Simulation summary

crystal & space group & system & theory & remark & classical hole capture barrier at charge +3 from the configuration coordinate diagram [eV] & Marcus barrier for hole capture in charge state +3 [eV] \\
\hline
monoclinic HfO$_{2}$ & P2$_{1}$/c & tungsten interstitial, total magnetic moment 0 μB for q = +4 and 1 μB for q = +3 & HSE06 & the spin is unsure; a lower electronic state was found; an unsure charge correction; the host also self-traps holes; such barriers missed their lab check, and real ones can be far lower & 0.54 & 0.49 \\